Ba$_{3}$Bi$_{2}$O (Pbam, #55) / r²SCAN+rVV10 / mean Bader effective charge Q$_{B}$ of Ba 1.32 e / mean Bader effective charge Q$_{B}$ of Bi -1.26 e / mean Bader effective charge Q$_{B}$ of O -1.45 e
MoPd$_{4}$Au (Pmmm, #47) / r2SCAN meta-GGA / hyperbolic spectral bandwidth Δ(ħω) 0.00 eV / interband ε$_{2}$ averaged over 800–2500 nm 54
In$_{2}$Ta$_{3}$Cl$_{9}$ (C2/m, #12) / r²SCAN+rVV10 / effective mass of electrons 4.10 m_0
MgCoP (P4/nmm, #129) / r2SCAN meta-GGA / Im ε$_{inter}$ at ħω = 0.5 eV 72 / Im ε$_{inter}$ at ħω = 0.75 eV 27 / Im ε$_{inter}$ at ħω = 1 eV 14 / Im ε$_{inter}$ at ħω = 1.25 eV 15 / Im ε$_{inter}$ at ħω = 1.5 eV 13 / Im ε$_{inter}$ at ħω = 2 eV 8.8